Computed values

Q: What does RPBE//rev-vdW-DF2 give for breakdown of CHCC already adsorbed on ruthenium (10-15) into CH* and C2* (remark: not checked against measurements)?
A: The ΔE_rxn (species adsorbed separately) is -0.44 eV.